CaHgO2 (P63/mmc), (11-20) surface, 7.1 Å film by MACE-MPA-0 (machine-learned potential) -> surface energy 0.59 J/m²
CaHg$_{2}$(11$\bar{2}$0) surface (P6/mmm), 9.8 Å thin film by TASK (remark: doubtful) -> density of states within about 0.2 eV of the Fermi level 0.612 states/eV per atom
V8Sn (I4/mmm), (101) surface, 5.8 Å film by DFT-r2SCAN -> work function 3.77 eV
SnGe$_{5}$(010) surface (P2$_{1}$/m), film thickness: 8.2 Å, termination: H by vdW-DF-cx (remark: doubtful: it includes the strain energy of another functional's geometry) -> surface energy relative to the bulk and H2 molecules 0.553 J/m²
NbPd$_{12}$Sn$_{3}$ (P4/mmm), neutral Pd monovacancy ($\mathrm{V_{Pd}}$) (site 4 of 5), vs. pure elements, 32 atoms/cell by DFT-PBEsol -> formation energy 2.00 eV
Cs$_{2}$TlCl$_{5}$(100) surface (I4mm), 15.4 Å thin film by DFT-r2SCAN -> surface energy 0.11 J/m²
PdNiAuIn (Pmmm), neutral Ni-on-In antisite, 32-atom cell by DFT-PBEsol -> density of states within about 0.4 eV of the Fermi level 0.719 states/eV per atom, spin polarisation near the Fermi level -15.28 %, net spin moment of the cell 1.284 μB, largest spin moment on one atom 0.666 μB
ordered AlAs$_{0.4}$Sb$_{0.6}$(010) surface (Cm), 6.3 Å thin film by DFT-HSE06 -> mean distance to the nearest neighbour 2.529 Å, distance between the film's outermost nuclei 4.870 Å, shortest distance between two atoms 2.426 Å
TiFePt$_{2}$ (I4/mmm) by WC -> net magnetic moment 0.63 μB per atom
Sr$_{2}$NH (R$\bar{3}$m), neutral Cu at an interstitial site ($\mathrm{Cu_{i}}$), vs. pure elements, 28 atoms/cell by DFT-PBEsol -> formation energy 2.73 eV
InAl2BAs4 (R3m), neutral B-on-As antisite (next to 3 Al and 1 In), 32-atom cell, from the pure elements by r2SCAN+rVV10 (remark: doubtful) -> formation energy 2.63 eV
Y2CoZn (P4/mmm) by DFT-PBEsol -> theoretical band gap 0.00 eV
Y$_{5}$ScIn$_{2}$N$_{2}$ (I4/mmm) by DFT-r2SCAN -> formation energy -1.22 eV per atom
Cu$_{2}$HgSiS$_{4}$ (I$\bar{4}$2m) by MGGAC -> hole mass (harmonic mean over directions) 0.665 m_e
Pt$_{3}$Ag$_{5}$ (P4/mmm) by DFT-r2SCAN -> theoretical band gap 0.00 eV
Pb$_{3}$CdSn$_{2}$Se$_{6}$ (P1), neutral Se monovacancy ($\mathrm{V_{Se}}$) (next to 2 Cd, 2 Pb and 2 Sn), periodic cell with 24 atoms by B1WC -> theoretical widest gap near the Fermi level 0.968 eV, theoretical gap between filled and empty levels 0.968 eV
Cd$_{2}$ZnHg$_{5}$S$_{6}$Se$_{2}$ (P1) by DFT-r2SCAN (remark: doubtful: it includes the strain energy of another functional's geometry) -> formation energy -0.42 eV per atom
TiTaCo$_{2}$Al$_{4}$ (Pmm2), neutral Ta monovacancy ($\mathrm{V_{Ta}}$), periodic cell with 32 atoms by DFT-PBEsol -> density of states within about 0.4 eV of the Fermi level 0.564 states/eV per atom
Ni$_{3}$Se$_{4}$O$_{10}$Cl$_{2}$ (C2/m) by PBEsol+DMFT (remark: not the ground state) -> largest lasting moment of a d shell in the paramagnet 1.883 μB, largest instantaneous moment of a d shell 1.915 μB
Pb6CdSnS8 (P2/m), neutral S vacancy (next to 1 Cd and 5 Pb), 32-atom cell, from the pure elements by SCAN+rVV10 (remark: doubtful: it includes the strain energy of another functional's geometry) -> formation energy 2.39 eV
Ti$_{3}$Ir$_{2}$NiInAl$_{2}$ (Amm2), neutral Al on the Ir site ($\mathrm{Al_{Ir}}$), vs. pure elements, 27 atoms/cell by DFT-HSE06 (remark: doubtful: it includes the strain energy of another functional's geometry) -> formation energy 2.09 eV
Hf$_{3}$Ge$_{2}$ (P4/mbm), Bi-for-Hf substitution ($\mathrm{Bi_{Hf}}$) (4-fold site), 1-in-18 replacement by rMS-RPBEl (remark: doubtful: it includes the strain energy of another functional's geometry) -> substitution energy 2.61 eV
PtNi$_{2}$Cu$_{3}$ (Cm), neutral Ni on the Pt site ($\mathrm{Ni_{Pt}}$), periodic cell with 36 atoms by OFR2 (remark: doubtful) -> spin polarisation near the Fermi level -27.87 %, largest spin moment on one atom 0.409 μB
CaAgBi(10$\bar{1}$0) surface (P6$_{3}$mc), 12.5 Å thin film by DFT-PBEsol -> surface energy 0.89 J/m²